DFT results

We ran HSE06 ΔSCF on a Si atom (bonded to 4 N at 1.71 to 1.78 Å; 3.4 Å from the defect's centre; 3.2 Å into the amorphous Si3N4 from the interface at the N face (000-1) of GaN) at an N vacancy (charge +3; 4.0 Å into the amorphous Si3N4 from the interface at the N face (000-1) of GaN) in a stack of slab of GaN with Si3N4-covered polar faces (remark: atoms' shifts narrowly missed their lab check; one small model of the interface; the frozen core made Si's shifts 12% too large in test molecules) and found that its Si 2p binding energy shift relative to the average inside the defect-free amorphous Si3N4 is 1.08 eV.

We ran HSE06 ΔSCF on a Si atom (bonded to 3 Si at 2.31 to 2.33 Å and 1 Sb at 2.54 Å; bonded to the added Sb; 2.1 Å into the Si from the Si/SiO2 interface at the channel's upper face) at a Si dangling bond (backed by two Si and one O) with Sb in place of the Si (charge 0; 0.3 Å into the Si from the Si/SiO2 interface at the channel's upper face) in a stack of HfO2 on Si(001) with an interfacial SiO2 layer (remark: atoms' shifts narrowly missed their lab check; one small model of the interface; the frozen core made Si's shifts 12% too large in test molecules) and found that its Si 2p CLS vs. the average BE inside defect-free Si is -0.34 eV.

We ran HSE06 ΔSCF on a Si atom (bonded to 4 O at 1.53 to 1.69 Å; 1.5 Å from the defect's centre; 8.0 Å into the amorphous SiO2 from the other interface) at an O dangling bond (backed by one Si) (charge -1; 7.5 Å into the amorphous SiO2 from the interface) in a stack of model structure 4 for the SiO2-on-Si(001) system (remark: atoms' shifts narrowly missed their lab check; one small model of the interface; the frozen core made Si's shifts 12% too large in test molecules; includes this model's interface dipole) and found that its Si 2p CLS vs. the average BE inside defect-free Si is 0.90 eV.

When an Ag(i) center in 4H-silicon carbide (4H polytype, charge +1, atom: Si with 4 C at 1.80 to 2.07 Å and 1 Ag at 2.26 Å, 2.3 Å from the defect) is calculated with r2SCAN ΔSCF (remark: such values missed their lab check; the frozen core may make Si's shifts 10 to 20% too large), the silicon 2p core-electron binding energy minus its value at the same site in the defect-free lattice is 0.75 eV, the Si 2p core-level shift with respect to the site-averaged pristine bulk value is 0.77 eV, the initial-state Si 2p binding-energy shift with respect to the corresponding site in the pristine crystal is 0.91 eV and the screening contribution to the Si 2p binding-energy shift with respect to the corresponding site in the pristine crystal is -0.16 eV.

When a Si atom (bonded to 4 O at 1.61 to 1.63 Å; 2.9 Å from the defect's centre; 5.3 Å into the amorphous SiO2 from the interface at the N face (000-1) of GaN) at an O vacancy (charge +2; 2.7 Å into the amorphous SiO2 from the interface at the N face (000-1) of GaN) in a stack of SiO2 on the polar faces of GaN is calculated with r2SCAN ΔSCF on HSE06 geometries (remark: atoms' shifts narrowly missed their lab check; one small model of the interface; the frozen core made Si's shifts 12% too large in test molecules), the defect-induced shift in the Si 2p binding energy of the same atom is 0.72 eV.

When a Si atom (bonded to 3 C at 2.13 to 2.18 Å and 3 Si at 2.49 to 2.56 Å; 1.2 Å from the defect's centre; 3.4 Å into the 4H-SiC from the interface at the Si face (0001) of 4H-SiC) at a C vacancy (charge -2; 3.8 Å into the 4H-SiC from the interface at the Si face (0001) of 4H-SiC) in a stack of 4H-SiC with SiO2 films on its polar faces is calculated with HSE06 ΔSCF (remark: atoms' shifts narrowly missed their lab check; one small model of the interface; the frozen core made Si's shifts 12% too large in test molecules), the E_B(Si 2p) − ⟨E_B⟩(Si 2p inside defect-free 4H-SiC) is -1.25 eV.

When a Pt(Si)-S(Si) pair in c-silicon (charge -2, atom: Si with 1 S at 2.10 Å, 2 Si at 2.34 to 2.35 Å and 1 Pt at 2.41 Å, 2.1 Å from the defect) is calculated with r2SCAN ΔSCF (remark: such values missed their lab check; one k-point can split like atoms by about 0.3 eV; the frozen core may make Si's shifts 10 to 20% too large), the Si 2p core-level shift relative to the perfect crystal is -0.39 eV, the initial-state contribution to the Si 2p core-level shift relative to the perfect crystal is -0.37 eV and the screening contribution to the Si 2p binding-energy shift with respect to the pristine crystal is -0.02 eV.

When a Si atom (bonded to 3 O at 1.63 to 1.65 Å and 1 Si at 2.38 Å; 2.2 Å from the defect's centre; 0.1 Å into the amorphous SiO2 from the interface) at a Si vacancy (charge 0; 2.0 Å into the Si0.75Ge0.25 from the interface) in a stack of SiO2 on (001)-oriented Si0.75Ge0.25 strained to match the silicon lattice is calculated with r2SCAN ΔSCF on HSE06 geometries (remark: atoms' shifts narrowly missed their lab check; one small model of the interface; the alloy is an ordered stand-in; atoms move off their sites; the frozen core made Si's shifts 12% too large in test molecules; includes this model's interface dipole), the ΔE_B(Si 2p) with respect to the mean E_B inside the Si0.75Ge0.25 without the defect is 2.97 eV.

When a Si atom (bonded to 2 O at 1.62 to 1.66 Å, 1 N at 1.73 Å and 1 Si at 2.59 Å; 1.3 Å from the defect's centre; 3.3 Å into the amorphous Si2N2O from the interface) at an O vacancy (charge 0; 2.8 Å into the amorphous Si2N2O from the interface) in a stack of Si2N2O on Si(001) is calculated with PBEsol ΔSCF on HSE06 geometries (remark: atoms' shifts narrowly missed their lab check; one small model of the interface; the frozen core made Si's shifts 12% too large in test molecules), the defect-induced shift in the Si 2p binding energy of the same atom is -0.73 eV, the initial-state part of the defect-induced Si 2p BE shift (same atom, with vs. without the defect) is -0.05 eV and the Si 2p ΔBE, final-state part (with defect minus without, same atom) is -0.68 eV.

We ran r2SCAN ΔSCF on HSE06 geometries on a Si atom (bonded to 3 O at 1.63 to 1.67 Å and 1 Si at 2.48 Å; 1.3 Å from the defect's centre; 5.3 Å into the amorphous SiO2 from the other interface) at an O vacancy (charge 0; 5.1 Å into the amorphous SiO2 from the interface) in a stack of SiO2/Si3N4 stack (remark: atoms' shifts narrowly missed their lab check; one small model of the interface; the frozen core made Si's shifts 12% too large in test molecules) and found that its defect-induced shift in the Si 2p binding energy of the same atom is -0.63 eV.

We ran HSE06 ΔSCF on r2SCAN geometries on an Y(Hf)-H(i) pair in zircon-type hafnium silicate (charge 0, atom: Si with 4 O at 1.60 to 1.69 Å, 2.2 Å from the defect) (remark: such values missed their lab check; the frozen core may make Si's shifts 10 to 20% too large) and found that its Si 2p core-level shift relative to the perfect crystal is 0.58 eV.

We ran HSE06 ΔSCF on r2SCAN geometries on a N(O)-Si(La) pair in hexagonal lanthanum oxide in P-3m1 (charge +2, on the O site with 4 La at 2.37 to 2.45 Å, atom: Si with 3 O at 1.65 to 1.67 Å and 1 N at 1.77 Å, part of the defect) (remark: such values missed their lab check; the frozen core may make Si's shifts 10 to 20% too large) and found that its Si 2p XPS chemical shift vs. Si on the La site (q = +1) is -0.14 eV.

We ran PBEsol ΔSCF on HSE06 geometries on a Si atom (bonded to 1 F at 1.58 Å and 3 O at 1.62 to 1.64 Å; bonded to the added F; 0.9 Å into the amorphous SiO2 from the interface) at an O vacancy with added 2 F (charge 0; at the interface) in a stack of a-SiO2 on a-InGaZnO4 (model 2) (remark: atoms' shifts narrowly missed their lab check; one small model of the interface; the frozen core made Si's shifts 12% too large in test molecules) and found that its Si 2p binding energy shift relative to the average inside the defect-free amorphous SiO2 is 0.28 eV, its Si 2p ΔBE (initial-state part, ref. mean BE inside a-SiO2 without the defect) is 0.44 eV and its Si 2p binding energy shift arising from final-state effects, relative to the average line inside the amorphous SiO2 in the absence of the defect is -0.16 eV.

When a Si atom (bonded to 2 O at 1.64 to 1.65 Å and 2 Si at 2.28 to 2.32 Å; bonded to the added O; 1.2 Å into the Si from the interface) at interstitial O (charge 0; 0.5 Å into the Si from the interface) in a stack of Si4O5N2-covered Si(001) is calculated with PBEsol ΔSCF on HSE06 geometries (remark: atoms' shifts narrowly missed their lab check; one small model of the interface; the frozen core made Si's shifts 12% too large in test molecules), the defect-induced shift in the Si 2p binding energy of the same atom is 0.62 eV, the initial-state part of the defect-induced Si 2p BE shift (same atom, with vs. without the defect) is 0.38 eV and the Si 2p ΔBE, final-state part (with defect minus without, same atom) is 0.24 eV.

When an Au(Si) center in zinc-blende Si0.5Ge0.5 (an ordered alloy, charge -1, atom: Si with 4 Ge at 2.35 to 2.40 Å, 4.0 Å from the defect) is calculated with PBEsol ΔSCF on r2SCAN geometries (remark: such values missed their lab check; the ground state's spin is unsure; one k-point can split like atoms by about 0.3 eV; the frozen core may make Si's shifts 10 to 20% too large), the Si 2p core-level shift relative to the perfect crystal is -0.40 eV.

When a Si atom (bonded to 4 O at 1.58 to 1.78 Å; 2.6 Å from the defect's centre; 4.9 Å into the amorphous SiO2 from the interface) at an O vacancy (charge +2; 3.0 Å into the amorphous SiO2 from the interface) in a stack of (100)-oriented orthorhombic Hf0.5Zr0.5O2 on amorphous SiO2 is calculated with r2SCAN ΔSCF on HSE06 geometries (remark: atoms' shifts narrowly missed their lab check; one small model of the interface; the alloy is an ordered stand-in; the frozen core made Si's shifts 12% too large in test molecules), the Si 2p binding energy shift relative to the average inside the defect-free amorphous SiO2 is 1.98 eV.

When a Si atom (bonded to 2 Si at 2.35 to 2.37 Å, 1 Ge at 2.39 Å and 1 Sb at 2.56 Å; bonded to the added Sb; 1.8 Å into the Si0.75Ge0.25 from the Si0.75Ge0.25/SiO2 interface at the channel's upper face) at a Si dangling bond (backed by one Ge, one O and one Si) with Sb in place of the Si (charge 0; 0.3 Å into the Si0.75Ge0.25 from the Si0.75Ge0.25/SiO2 interface at the channel's upper face) in a stack of HfO2/SiO2 gate stack on Si0.75Ge0.25(001) biaxially strained to Si is calculated with PBEsol ΔSCF on HSE06 geometries (remark: atoms' shifts narrowly missed their lab check; one small model of the interface; the alloy is an ordered stand-in; the frozen core made Si's shifts 12% too large in test molecules), the defect-induced shift in the Si 2p binding energy of the same atom is 0.05 eV, the initial-state part of the defect-induced Si 2p BE shift (same atom, with vs. without the defect) is 0.14 eV and the Si 2p ΔBE, final-state part (with defect minus without, same atom) is -0.09 eV.

When a Si atom (bonded to 3 O at 1.61 to 1.66 Å and 1 Si at 2.35 Å; 1.3 Å from the defect's centre; 2.0 Å into the amorphous SiO2 from the interface) at an O vacancy (charge 0; 1.8 Å into the amorphous SiO2 from the interface) in a stack of amorphous SiO2 on single-layer MoS2 is calculated with PBEsol ΔSCF on HSE06+D3(BJ) geometries (remark: atoms' shifts narrowly missed their lab check; one small model of the interface; the frozen core made Si's shifts 12% too large in test molecules), the Si 2p binding energy shift relative to the average inside the defect-free amorphous SiO2 is -1.11 eV, the Si 2p ΔBE (initial-state part, ref. mean BE inside a-SiO2 without the defect) is -0.45 eV and the Si 2p binding energy shift arising from final-state effects, relative to the average line inside the amorphous SiO2 in the absence of the defect is -0.66 eV.

When a Si atom (bonded to 4 O at 1.60 to 1.64 Å; 3.1 Å from the defect's centre; 4.9 Å into the amorphous SiO2 from the interface) at an O vacancy (charge +2; 3.1 Å into the amorphous SiO2 from the interface) in a stack of non-crystalline Al2O3 layer over a non-crystalline SiO2 underlayer is calculated with HSE06 ΔSCF (remark: atoms' shifts narrowly missed their lab check; one small model of the interface; atoms move off their sites; the frozen core made Si's shifts 12% too large in test molecules; not converged with the cell's size), the Si 2p binding energy shift relative to the average inside the defect-free amorphous SiO2 is 1.02 eV.

When a Si atom (bonded to 1 O at 1.65 Å, 1 Cl at 2.07 Å, 1 Si at 2.31 Å and 1 Ge at 2.32 Å; bonded to the added Cl; 0.8 Å into the Si0.5Ge0.5 from the Si0.5Ge0.5/SiO2 interface at the channel's upper face) at a Si dangling bond (backed by one Ge, one O and one Si) with added Cl (charge 0; 0.2 Å into the Si0.5Ge0.5 from the Si0.5Ge0.5/SiO2 interface at the channel's upper face) in a stack of HfO2/SiO2 gate stack on Si0.5Ge0.5(001) biaxially strained to Si is calculated with r2SCAN ΔSCF on HSE06 geometries (remark: atoms' shifts narrowly missed their lab check; one small model of the interface; the alloy is an ordered stand-in; the frozen core made Si's shifts 12% too large in test molecules), the defect-induced shift in the Si 2p binding energy of the same atom is 0.69 eV.

We ran r2SCAN ΔSCF on a Si(Al)-Y(Al) pair in alpha-alumina (charge +1, atom: Si with 6 O at 1.79 to 1.86 Å, part of the defect) (remark: such values missed their lab check; the frozen core may make Si's shifts 10 to 20% too large) and found that its Si 2p XPS chemical shift vs. Si on the Al site (q = +1) is -0.16 eV, its initial-state Si 2p binding-energy shift with respect to the Si_Al defect with charge +1 is -0.13 eV and its final-state relaxation contribution to the Si 2p BE shift (reference: Si on the Al sublattice at charge +1) is -0.03 eV.